{"compound": "MoNbS2Se2", "space_group": "Imm2, no. 44", "method": "r2SCAN+D3(BJ)", "electronic DOS in a window of about ±0.4 eV centered on the Fermi energy [states/eV per atom]": 0.349}
{"compound": "AlB2-type MnB2", "space_group": "P6/mmm", "system": "Se substituting for B, 1 in 16", "method": "PBEsol", "electronic DOS in a window of about ±0.4 eV centered on the Fermi energy [states/eV per atom]": 0.445, "electron spin polarization in an energy window around EF [%]": -0.30, "net magnetic moment of the simulation cell (spin only) [Bohr magnetons]": 0.177, "maximum local spin moment [Bohr magnetons]": 2.080}
{"compound": "C11b Cr2Al", "space_group": "I4/mmm", "method": "rev-vdW-DF2", "electronic DOS in a window of about ±0.4 eV centered on the Fermi energy [states/eV per atom]": 0.789}
{"compound": "GaAgV", "space_group": "P4/nmm, no. 129", "system": "Mo incorporated on the vanadium sublattice, site fraction 1/8", "method": "GAM", "electronic DOS in a window of about ±0.4 eV centered on the Fermi energy [states/eV per atom]": 0.505}
{"compound": "CoPt2Al4", "space_group": "R-3m", "system": "neutral Al interstitial, 28-atom cell", "method": "PBEsol", "electronic DOS in a window of about ±0.4 eV centered on the Fermi energy [states/eV per atom]": 0.340, "electron spin polarization in an energy window around EF [%]": 0.82, "net magnetic moment of the simulation cell (spin only) [Bohr magnetons]": 0.532, "maximum local spin moment [Bohr magnetons]": 0.495}
{"compound": "Pd3PrS4", "space_group": "Pm-3n, no. 223", "system": "Y incorporated on the Pr sublattice, site fraction 1/4", "method": "PBEsol", "remark": "doubtful", "electronic DOS in a window of about ±0.4 eV centered on the Fermi energy [states/eV per atom]": 0.697}
{"compound": "MAX-phase GaTa2C", "system": "In incorporated on the Ga sublattice, site fraction 1/8", "method": "LDA", "electronic DOS in a window of about ±0.4 eV centered on the Fermi energy [states/eV per atom]": 0.365}
{"compound": "Au5V", "space_group": "P2/m, no. 10", "method": "optPBE-vdW", "electronic DOS in a window of about ±0.4 eV centered on the Fermi energy [states/eV per atom]": 0.770, "electron spin polarization in an energy window around EF [%]": 45.78, "maximum local spin moment [Bohr magnetons]": 2.340}
{"compound": "Ca3Cu8Ga3", "space_group": "P-1", "system": "neutral Ga-on-Cu antisite (next to 3 Ca, 3 Cu and 4 Ga), 28-atom cell", "method": "HSE12", "electronic DOS in a window of about ±0.4 eV centered on the Fermi energy [states/eV per atom]": 0.304}
{"compound": "PtPdCaGe2", "space_group": "I-4m2, no. 119", "system": "Co incorporated on the Pd sublattice, site fraction 1/5", "method": "r2SCAN+rVV10", "electronic DOS in a window of about ±0.4 eV centered on the Fermi energy [states/eV per atom]": 0.469, "electron spin polarization in an energy window around EF [%]": -0.05, "net magnetic moment of the simulation cell (spin only) [Bohr magnetons]": 1.551, "maximum local spin moment [Bohr magnetons]": 1.446}
{"compound": "hexagonal Pt2Si", "method": "vdW-DF-cx", "electronic DOS in a window of about ±0.4 eV centered on the Fermi energy [states/eV per atom]": 0.212}
{"compound": "Ru4Rh3", "space_group": "P63/m", "method": "r2SCAN+SOC", "electronic DOS in a window of about ±0.4 eV centered on the Fermi energy [states/eV per atom]": 1.014}
{"compound": "A15 Nb3Al", "space_group": "Pm-3n", "system": "Cd substituting for Al, 25% Cd", "method": "SCAN", "electronic DOS in a window of about ±0.4 eV centered on the Fermi energy [states/eV per atom]": 1.164}
{"compound": "PrPd2Si2", "space_group": "I4/mmm", "method": "PBEsol", "remark": "not the ground state; doubtful: the run may have ended in a false, metastable or unconverged electronic or spin state", "electronic DOS in a window of about ±0.4 eV centered on the Fermi energy [states/eV per atom]": 1.834, "electron spin polarization in an energy window around EF [%]": 64.16}
{"compound": "Ru6V5Si", "space_group": "Cmmm, no. 65", "method": "r2SCAN", "electronic DOS in a window of about ±0.4 eV centered on the Fermi energy [states/eV per atom]": 1.008}
{"compound": "Mo3WZr2", "space_group": "R-3m, no. 166", "system": "neutral W on the Mo site, 24-atom supercell", "method": "rSCAN", "electronic DOS in a window of about ±0.4 eV centered on the Fermi energy [states/eV per atom]": 0.542}
{"compound": "CuPd2Mg5", "space_group": "Pbam, no. 55", "method": "SG4", "electronic DOS in a window of about ±0.4 eV centered on the Fermi energy [states/eV per atom]": 0.336}
{"compound": "PbSnPd4YMg", "space_group": "C2/m, no. 12", "method": "r2SCAN", "electronic DOS in a window of about ±0.4 eV centered on the Fermi energy [states/eV per atom]": 0.403, "ΔE_mix vs. R-3m MgYPd4Sn2 and R-3m MgYPd4Pb2 [meV/atom]": -2.545}
{"compound": "MoVO5", "space_group": "P4/n, no. 85", "system": "Au incorporated on the Mo sublattice, site fraction 1/4", "method": "OFR2", "electronic DOS in a window of about ±0.4 eV centered on the Fermi energy [states/eV per atom]": 0.077, "electron spin polarization in an energy window around EF [%]": -5.37, "net magnetic moment of the simulation cell (spin only) [Bohr magnetons]": 1, "maximum local spin moment [Bohr magnetons]": 0.474}
{"compound": "Pt3Sr", "space_group": "R-3m, no. 166", "system": "neutral Pt-site vacancy (site 2 of 3), 36-atom supercell", "method": "r2SCAN", "electronic DOS in a window of about ±0.4 eV centered on the Fermi energy [states/eV per atom]": 0.527}
{"compound": "Au2Pt", "space_group": "I4/mmm, no. 139", "method": "optB88-vdW", "electronic DOS in a window of about ±0.4 eV centered on the Fermi energy [states/eV per atom]": 0.489}
{"compound": "Sn2In3AgS8", "space_group": "R3m, no. 160", "system": "Pb incorporated on the Sn sublattice (6-fold site), site fraction 1/4", "method": "HISS", "electronic DOS in a window of about ±0.4 eV centered on the Fermi energy [states/eV per atom]": 0.005}
{"compound": "Ti2LaBaO5", "space_group": "P4/mmm, no. 123", "system": "Hf incorporated on the Ba sublattice, site fraction 1/4", "method": "vdW-DF-cx", "electronic DOS in a window of about ±0.4 eV centered on the Fermi energy [states/eV per atom]": 0.503}
{"compound": "RhSrPF", "space_group": "P4/nmm, no. 129", "system": "In incorporated on the Rh sublattice, site fraction 1/8", "method": "HSE03", "electronic DOS in a window of about ±0.4 eV centered on the Fermi energy [states/eV per atom]": 0.264}